Calculated properties

formula; space group; theory; result
BaPd3Sn2; P6mm, #183; r2SCAN meta-GGA; formation enthalpy -0.7 eV/atom
LiCo2TeO6; P1, #1; r2SCAN+U; net μ_spin (SOC) 1.00 μB per formula unit
LaNi2Ga; R-3m, #166; r2SCAN meta-GGA; "Im ε_inter at ħω = 0.5 eV 40; Im ε_inter at ħω = 0.75 eV 27; Im ε_inter at ħω = 1 eV 24; Im ε_inter at ħω = 1.25 eV 22; Im ε_inter at ħω = 1.5 eV 22; Im ε_inter at ħω = 2 eV 16"
La7Ga3N2; Cmmm; r2SCAN meta-GGA; electronic density of states at the Fermi level N(E_F) 0.69 per eV per atom
Pb2CoPuO8; P2/m, #10; r2SCAN meta-GGA; "minimum Co–O interatomic distance 1.94 Å; minimum Pu–O interatomic distance 2.12 Å; minimum Pb–O interatomic distance 2.14 Å"
IrWSe4; Cm, #8; r2SCAN+rVV10 shifted to the HSE06 gap; "zero-frequency electronic refractive index 3.53; high-frequency relative permittivity 12.4; refractive index at a wavelength of 589 nm 3.86; Δn(λ → ∞) 0.800; optical anisotropy Δn (589 nm) 1.007; photon energy hν at the 1 per micron onset of direct absorption 1.31 eV"
Pb2ScNbO6; P21/c, #14; r2SCAN meta-GGA; "avg. Bader charge (Pb) 1.42 e; avg. Bader charge (Sc) 2.12 e; avg. Bader charge (Nb) 2.86 e; avg. Bader charge (O) -1.30 e"
C7H8O4; P21/c, #14; r2SCAN+rVV10 shifted to the HSE06 gap; "photon energy hν at the 1 per micron onset of direct absorption 6.37 eV; computed absorption threshold measured from the band-gap energy 0.09 eV; photon energy hν at the 10 per micron onset of direct absorption 7.19 eV; direct-transition absorption coefficient α(589 nm) 0.00 per μm; theoretical maximum power conversion efficiency of a 0.5 μm thick solar cell from direct absorption 0.0 %"
SrHgAs2O7; P-1; r2SCAN meta-GGA; "minimum As–O interatomic distance 1.66 Å; minimum Hg–O interatomic distance 2.28 Å; minimum Sr–O interatomic distance 2.52 Å"
HfZrNbPd; P4mm, #99; r2SCAN meta-GGA; "unscreened Drude ħω_p 5.11 eV; minimum principal-axis bare plasma energy ħω_p,min 3.97 eV; lowest plasmon energy 11.89 eV; −ε_1/ε_2 at 633 nm 0.36; α_s (opaque sample) 35 %; light transmittance τ_v of a 10 nm layer 22 %"
SmCu2Si2; I4/mmm, #139; r2SCAN meta-GGA; "V_zz(Cu) -1.45 ×10²¹ V/m²; EFG asymmetry parameter η at the Cu site 0.00; size of the Cu NMR quadrupolar coupling C_Q 7.70 MHz; highest nuclear quadrupole resonance frequency of copper 3.85 MHz; V_zz(Si) 1.47 ×10²¹ V/m²; EFG asymmetry parameter η at the Si site 0.00"
C8H20I4N2Pb; P21/c, #14; r2SCAN+rVV10; volumetric mass density 3.04 g/cm3